Task: estimate the rev-vdW-DF2 result for YbGePCl (R3m).
Answer: volume per atom 23.9 Å3/atom

Task: estimate the DFT (r2SCAN) result for KNaH2S2 (Pm) ((001) plane strained biaxially by -1.5%).
Answer: softest optical mode frequency at q = 0 (negative if unstable) 57.52 cm^-1, ε∞ (isotropic average) 2.915 and directionally averaged long-wavelength refractive index 1.707

Task: estimate the revTPSS result for TaAl (Cmmm).
Answer: DOS within ~0.2 eV of EF 0.364 states/eV per atom and average electron speed at the Fermi level 5.697 10⁵ m/s

Task: estimate the DFT (PBEsol) result for Co4B3 (C2/c) ((100) plane strained biaxially by +3%).
Answer: magnetic moment 0.17 μ_B/atom

Q: What does PET-MAD-S 1.6 (machine-learned potential) give for B2 NiAl (Pm-3m) (+1.6% biaxial strain in the (110) plane)?
A: The energy relative to the unstrained structure is 5.592 meV per atom and the average in-plane stress (σxx + σyy)/2 (tensile > 0) is 4.633 GPa.

Q: What does DFT (PBEsol) give for In6Sn (C2/m) (under biaxial strain of +1.5% in the (001) plane, other dimensions fixed)?
A: The average nearest-neighbor distance ⟨dNN⟩ is 3.244 angstrom, the minimum first-shell coordination distance d_min of Sn is 3.244 angstrom and the d_max from Sn to its first coordination shell is 3.470 angstrom.

Task: estimate the DFT (PBEsol) result for Pb2FeNbO6 (Fm-3m) (spin polarisation off).
Answer: volume per atom 11.8 Å3/atom

Q: What does rev-vdW-DF2 give for MoSeTe (P-6m2) ((0001) plane strained biaxially by -1%)?
A: The strain along the (0001) plane normal is 0.483 %.

Q: What does PW91 give for a sheet of GaTe (remark: doubtful)?
A: The hole eff. mass (directional harmonic avg.) is 1.999 m0.

Q: What does DFT (r2SCAN) give for beta′-CuZn ((110) plane strained biaxially by -1.2%)?
A: The DOS within ~0.2 eV of EF is 0.232 states/eV per atom, the average electron speed at the Fermi level is 13.50 10⁵ m/s, the energy relative to the unstrained structure is 2.552 meV per atom and the average in-plane stress (σxx + σyy)/2 (tensile > 0) is -3.080 GPa.

Task: estimate the DFT (PBEsol) result for alpha-GeTe (R3m) (-0.8% biaxial strain in the (0001) plane).
Answer: unit-cell parameter a 4.130 angstrom, c-axis length 10.56 angstrom, volumetric mass density 6.394 g cm⁻³, average nearest-neighbor distance ⟨dNN⟩ 2.818 angstrom, minimum first-shell coordination distance d_min of Ge 2.818 angstrom and d_max from Ge to its first coordination shell 3.124 angstrom
In the lab, unstrained GeTe (R3m) shows a density of 6.19 g/cm³ (298 K). In the lab, unstrained GeTe (rhombohedral, R3m) shows a = 4.17, c = 10.66 Å.

Q: What does r2SCAN+rVV10 give for an isolated sheet of Mo3Se5S (ε_biax = -0.75% in plane) (remark: doubtful)?
A: The CBM depth below vacuum is 4.05 eV.